BaIrGe in P213, (001) surface, 10.1 Å thick by r2SCAN+D3(BJ)-ATM => calculated electronic band gap 0.00 eV
Rb5AuO2Po in P4/mmm by HSE06 => a 5.727 Å, unit-cell parameter c 9.588 Å
V4Mo3 in R-3m, neutral molybdenum vacancy (next to 8 V), V-rich limit, 28-atom supercell by r2SCAN+D3(BJ) => defect formation enthalpy ΔH_f 3.49 eV
SrPt3Si2 in P6/mmm by PBEsol => DOS within ~0.4 eV of E_F 0.459 states/eV per atom, G_Hill 56.39 GPa, E_VRH 151.3 GPa, second-order elastic constant C11 202.7 GPa, second-order elastic constant C12 113.5 GPa, second-order elastic constant C13 129.9 GPa
MgAuAg3 in Cmcm, (110) surface, 7.9 Å thick by HSE06 (remark: doubtful: it includes the strain energy of another functional's geometry) => E_surf 1.04 J/m²
Zr3S4Se2 in P-3m1 by r2SCAN+rVV10 => calculated largest eigenvalue gap in the neighborhood of the Fermi level 0.876 eV, calculated E_gap (HOMO-LUMO) 0.876 eV
ThZrTiO6 in Cm, (010) surface, 7.8 Å thick by r2SCAN => IP 6.39 eV
D024 ZrPt3 in P63/mmc by PBEsol => DOS within ~0.4 eV of E_F 0.215 states/eV per atom
In5S7 in C2/m, selenium atom occupying a sulfur lattice site (site 3 of 4), 1-in-21 replacement by PET-OMat-S (machine-learned potential) => energy of substitution 0.11 eV
IrZnGa in P-62m, (10-10) surface, 8.2 Å thick by HSE06 => calculated electronic band gap 0.00 eV
Rh3CuZn2, (010)-oriented film, slab thickness ca. 13 Å, Miller indices {110} referred to the underlying cubic lattice by PBEsol => E_vac − E_F 5.05 eV
AlBiO4 in Cmmm, (100) surface, 9.7 Å thick by MACE-MPA-0 (machine-learned potential) => E_surf 1.04 J/m²